First-principles data

[r²SCAN+rVV10//rev-vdW-DF2] SiH₂I₂ adsorbed on F-precovered (16.3 nm⁻²) Si-terminated NbSi₂(10-12), 1.53 nm² of surface per periodic cell (remark: the same calculation in rev-vdW-DF2 missed its lab check on clean surfaces; the surface itself rearranges; it may split as it lands; the layer has a lower arrangement that the search missed; may include a further rebuilding of the surface): adsorption energy (negative values indicate binding) = -0.46 eV
[rev-vdW-DF2 + harmonic transition-state theory] inward migration of F at the ZrSi₂(021) surface with Si termination, axes c < a < b, 9.8×10¹⁴ F atoms/cm² adlayer (6 per cell), weakest-bound atom, others on the surface, most stable surface site → most stable site ≤ 2.58 Å deep (remark: not checked against measurements; a whole plane shifted sideways, so it may depend on the slab's size; the saddle leads to a state with another adatom moved): rate constant at 200 °C expressed as log₁₀(k/s⁻¹) = -31.3, rate constant at 300 °C expressed as log₁₀(k/s⁻¹) = -23.6, rate constant at 400 °C expressed as log₁₀(k/s⁻¹) = -18.3
[r²SCAN with half a core hole] amorphous In-Zn mixed oxide with a molar In-to-Zn ratio of 5:1, O atom (neighbours In at 2.14 Å (which has 6 O), In at 2.14 Å (5 O), Zn at 2.15 Å (5 O), In at 2.25 Å (6 O)), defect-free, melt-quenched sample 6, broadened by 1 eV, energy scale aligned to the experimental peak of ZnO (remark: such values missed their lab check; a learned potential made the glass): O K-edge absorption onset at a cross section of 0.25 Mb = 531.36 eV, O K-edge absorption centroid position in the 528–548 eV window = 538.41 eV, oxygen K-edge absorption peak energy (1st of 2 peaks) = 533.4 eV, O K-edge XAS peak position (peak 2 of 2) = 539.6 eV
[hybrid DFT (HSE06)] an N dangling bond (backed by two Si) near the interface of SiO2 on Si3N4 (model 2), 1.6 Å into the amorphous Si3N4 from interface 2 (remark: one site in one model; shallow levels aren't counted): lowest-formation-energy charge state with the Fermi level at the valence band edge of amorphous Si₃N₄ = 0.00 e, q at E_F = E_CBM of amorphous Si₃N₄ = -1 e
[TASK on r²SCAN+rVV10 geometries] T-phase (P4mm) PbTiO₃ (001) layer between two grounded Al (001) contacts, 16 cation planes, TiO₂/PbO terminated (bottom/top), fcc Al electrodes strained to the film, abrupt monodomain model, P pointing away from the top interface (remark: not checked against measurements; an electrode reconstructed; sensitive to the k-mesh; carriers spilled into the film in r2SCAN+rVV10, so barriers and fields reflect a pinned band edge, not the interface): normal component of the electric field within the film (negative if directed against the polarisation) = -2.9 MV/cm
[HSE06 ΔSCF on r²SCAN+rVV10 geometries] In₂O₃(111) (bixbyite, fluorinated, bridging F at 3.4 nm⁻²), O atom (in C5H7O2; bonded to C, and to In of the surface; one of 2 alike) of reacted acetylacetone (enol) (split into C5H7O2 (on In) and H (on O)), adsorbed at a surface density of 0.56 × 10¹⁴ per cm² (remark: not checked against measurements; other products may be lower): O 1s core-electron binding energy (CEBE) shift referenced to O attached to C in an isolated Hacac molecule = -0.39 eV
[HSE06 on r²SCAN geometries] amorphous mixed oxide of indium, gallium and zinc in the atomic proportions 1:3:2, O atom (bonded to 1 Ga and 2 Zn; 3.50 Å from the defect) at an O vacancy (charge 0; the missing O was bonded to 2 Ga and 1 Zn; nearest metals Ga at 1.5 Å, Ga at 1.6 Å, Zn at 1.9 Å, Ga at 3.5 Å and Zn at 3.5 Å) (remark: such values missed their lab check; a learned potential made the glass): ¹⁷O C_Q = 4.37 MHz
[DFT (PBEsol)] Co [Fm-3m], in shear on (111) along [-1-12], other stresses relaxed: shear stress (true) at 1.4% applied shear strain = 1.31 GPa, shear stress (true) at 3.5% applied shear strain = 3.37 GPa, shear stress (true) at 7% applied shear strain = 6.80 GPa, shear stress (true) at 10.5% applied shear strain = 10.3 GPa, shear stress (true) at 14% applied shear strain = 14.0 GPa
[hybrid DFT (HSE06)] Al3 As4 In1 [P-43m], silicon-for-indium substitution (Si_{In}), alloy with an ordered atomic arrangement (remark: a charge may not be stable; a further charge may be stable; this method missed its lab check): max. stable charge state q = 1 e, lowest stable net charge = -1 e
[PBEsol on r²SCAN geometries] Ti3SiC2 [P63/mmc], Ge migration by the interstitial mechanism (remark: not checked against measurements): in-plane migration barrier, (001) plane = 0.56 eV, upper bound on the migration barrier for three-dimensional diffusion = 9.59 eV, dissolution energy of Ge at the rate-limiting saddle point (reference: bulk germanium) = 1.46 eV
[DD-r²SCAN] 3C-SiC, molybdenum-for-silicon substitution (Mo_{Si}), total spin moment of 0 μB in the +2 charge state and 1 μB in the +1 charge state (remark: such values missed their lab check): spectral width of the emission at T = 0 K (e⁻ capture, initial q = +2) = 0.41 eV
[r²SCAN on r²SCAN+rVV10 geometries] polar o-phase (Pca21) HfO₂ (100) film with 6 layers of metal ions and vacuum on both sides, polar c axis, 2 O adsorbed as peroxide per 25 Å² cell on each surface (remark: not checked against measurements; the bare film is only metastable): adsorption energy per O atom as peroxide, relative to the bare film and O₂ (negative if favorable) = 0.419 eV
[rev-vdW-DF2] C₂H₂* → 2 CH* on Rh(100) (remark: this method missed its lab check): intrinsic activation energy of the surface step, from the adsorbed reactant = 1.21 eV, saddle-point energy with respect to the gaseous reactant = -2.13 eV
[TASK] oxygen interstitial close to the amorphous HfO₂/amorphous Al₂O₃ interface, 5.5 Å from interface 1 in a-Al₂O₃, coordinated by 1 Al and 1 O in the +1 charge state and by 3 Al in the -2 charge state (remark: one site in one model; the same calculation in HSE06 missed its lab check): effective U for charge state 0 = 0.41 eV
[DFT (r2SCAN)] Ti at the coincidence interface of W(001) with TiN(001), substituting on the most open W site, one solute atom per 0.80 nm², matched at 8:9 surface cells, rotated by 45°, TiN strained by -0.2% and -0.2% (remark: not checked against measurements; an idealized interface, with no sites tried inside the TiN): E_seg relative to a substitutional site in bulk W (negative if bound) = 0.30 eV
[CCSD(T)//ωB97X-D3(BJ)] gas-phase dissociative electron attachment e⁻ + Si(OH)2(OEt)2 → Si(OH)(OEt)2 + OH⁻ (remark: not checked against measurements): 0 K thermochemical threshold energy = 4.16 eV
[r²SCAN-D4//ωB97X-D3(BJ)] protonolysis reaction PtClI(CO)₂(g) + HI(g) → PtI₂(CO)₂(g) + HCl(g) (remark: the same calculation in ωB97M-V missed its lab check on transition metals' reaction enthalpies): enthalpy of reaction at 298 K = -35.7 kJ/mol
[DFT (r2SCAN)] amorphous In-Ga oxide (In:Ga = 1:5), Ga atom (bonded to 4 O at 1.82 to 1.94 Å), defect-free, quenched sample 4 (remark: such values missed their lab check; a learned potential made the glass): nuclear quadrupole coupling constant C_Q of ⁷¹Ga = 17.1 MHz, asymmetry parameter η of the electric field gradient tensor = 0.77
[r²SCAN+rVV10] perovskite (SrTiO₃)_8 containing 4 substitutional Ba at Sr positions, one quasi-random cell, (111) film at -2% biaxial strain, space group Cc (remark: not checked against measurements; for one orientation of the dopants): Ba effective coordination number = 11.9, max. Ba displacement from ideal site = 0.05 angstrom, average Ti bond length = 1.947 angstrom, smallest nearest-neighbor distance around Ti = 1.882 angstrom, Ti effective coordination number = 5.8, max. Ti displacement from ideal site = 0.10 angstrom
[r²SCAN ΔSCF on r²SCAN+rVV10 geometries] bare Si0.5Ge0.5(100), with buckled dimers (p(2×2)), Si atom (in ClH2Si; bonded to 2 H and Cl, and to Ge of the surface) of reacted SiH2Cl2 (split into ClH2Si (on Ge) and Cl (on Si)), coverage 0.82 per nm² (remark: its lab check passed, but had no case like this; one random arrangement of the alloy; other products may be lower): binding energy E_b of the silicon 2p3/2 level with respect to the vacuum level of the surface without adsorbates (calibrated to one measured line) = 105.95 eV, Si 2p3/2 chemical shift referenced to the substrate's own Si 2p3/2 line = 1.74 eV, initial-state part of BE(Si 2p3/2) − BE(substrate Si 2p3/2) = 0.64 eV, Si 2p3/2 core-level shift from the substrate line (final-state part only) = 1.10 eV
[DFT (r2SCAN)] amorphous In-Ga mixed oxide with a molar In-to-Ga ratio of 2:1, O atom (bonded to 1 In and 2 Ga; 1.92 Å from the defect) at an O vacancy (charge +2; the missing O was bonded to 2 In and 1 Ga; nearest metals Ga at 2.0 Å, In at 2.3 Å, In at 2.6 Å, Ga at 2.9 Å and Ga at 3.7 Å) (remark: such values missed their lab check; a learned potential made the glass): ¹⁷O C_Q = 5.82 MHz, asymmetry parameter η of the electric field gradient tensor = 0.44
[LAK with a full core hole on r²SCAN geometries] amorphous Ga-Zn mixed oxide with a molar Ga-to-Zn ratio of 5:1, O atom (of a hydroxyl; neighbours Ga at 2.03 Å (which has 4 O), Ga at 2.10 Å (5 O), Zn at 2.36 Å (5 O); H at 0.981 Å; 0.98 Å from the defect) at interstitial H (charge +1; as a hydroxyl; nearest metals Ga at 2.4 Å, Ga at 2.4 Å, Ga at 2.5 Å, Ga at 2.9 Å and Zn at 3.1 Å), convolved with a 1 eV broadening function, energies calibrated on the observed peak of ZnO (remark: not checked against measurements; a learned potential made the glass): O K-edge absorption intensity at the top of peak 1 of 2 (as a cross section) = 1.08 Mb, oxygen K-edge photoabsorption cross section at peak 2 of 2 = 1.02 Mb
[hybrid DFT (HSE06)] B1 N1 [F-43m], cobalt-for-boron substitution (Co_{B}), charge 0, spin 1, about Cs symmetry, nucleus: Co with 4 N at 1.77 to 1.79 Å, part of the defect and with the most spin (remark: transition-metal guests' couplings missed their lab check; the orbital term is left out, and may be large): one-third of the trace of the ⁵⁹Co hyperfine tensor = -90.2 MHz, axial part (A_∥ − A_iso)/2 of the ⁵⁹Co hyperfine coupling = 55.5 MHz
[r²SCAN+rVV10] adsorbed Ta monomer on compressively strained Mo(110) (3%, biaxial): adatom–Mo bond length (shortest) at the lowest-barrier diffusion transition state = 2.43 angstrom, h_TS of the easiest hop (zero at the clean surface's outermost atom) = 1.94 angstrom, Bader charge at the saddle point of the lowest-barrier hop = 0.30 e, absolute Hirshfeld spin moment of the adatom at the saddle point of the easiest hop = 0.00 μ_B